1. Rb2RuBr6 (Fm-3m, #225): OFR2 volume per atom 30 Å³/atom
2. TiCl3 (R-3, #148), at 3 GPa: DFT-r2SCAN density of states within about 0.2 eV of the Fermi energy 0.679 states/eV per atom, spin polarisation in the vicinity of the Fermi level 100 %, largest on-site spin moment 0.825 μB
3. HfSnPt2Se8 (P2/m), -2.4% uniaxial strain along [100]: rVV10 frequency of the lowest Γ-point optical mode (negative values denote imaginary frequencies) -68.10 cm⁻¹
4. Ca6HfO8 (Fm-3m, #225): DFT-HSE06 calculated direct band gap 5.876 eV
5. Fe2Pd (Cmmm): EAM (force field) B_0 153 GPa
6. HfPd5 (P2/m, #10): DFT-r2SCAN a 3.996 Å, b-axis length 3.991 Å, c-axis length 6.184 Å, ρ_calc 12.64 g/cc, average nearest-neighbor distance ⟨d_NN⟩ 2.773 Å, average bond length from Hf to its 12 closest atoms 2.793 Å
7. Ti3CrN4 (Pm-3m, #221): MACE-MPA-0 (machine-learned potential) volume per atom 9 Å³/atom
8. MnAl2Si (P63/mmc, #194): DFT-r2SCAN a 3.970 Å, c-axis length 7.945 Å, ρ_calc 4.196 g/cc, average nearest-neighbor distance ⟨d_NN⟩ 2.456 Å
9. GaAlAs2 (P3m1, #156), (0001) plane strained biaxially by +1.5%: DD-RSH-CAM calculated direct band gap 1.367 eV
10. ScTiSi (P4/nmm, #129): DFT-r2SCAN density of states within about 0.2 eV of the Fermi energy 0.759 states/eV per atom, orientationally averaged unscreened plasma frequency 2.652 eV, ab-plane unscreened plasma frequency 2.985 eV, Drude plasma frequency for light polarized along c 1.813 eV, bulk resistivity × MFP, directional mean 20.26 10⁻¹⁶ Ω m², ab-plane ρ × λ 16.10 10⁻¹⁶ Ω m²
11. ZnGa2Se2S2 (C2): DFT-PBEsol electron effective mass m* 0.16 m_0
12. RbNaMgO2 (C2/c, #15): r²SCAN+D3(BJ) (remark: without LO-TO splitting) highest optical phonon frequency at Γ 586 cm⁻¹
13. Pd3S2 (R32, #155): MACE-MPA-0 (machine-learned potential) volume per atom 17 Å³/atom
14. AgCu2Al (P-6m2, #187): DFT-r2SCAN density of states within about 0.2 eV of the Fermi energy 0.204 states/eV per atom, mean carrier speed at the Fermi energy 9.971 10⁵ m/s, Hill shear modulus 51.11 GPa, VRH Young's modulus 135.2 GPa, elastic constant C11 203.3 GPa, elastic constant C12 96.89 GPa
15. Ga4NAs2Sb (I-4, #82): vdW-DF-cx (remark: doubtful: it includes the strain energy of another functional's geometry) ΔE_f -0.2 eV/atom
16. PdAg3 (Pm-3m): DFT-HSE06 calculated bandgap 0.0 eV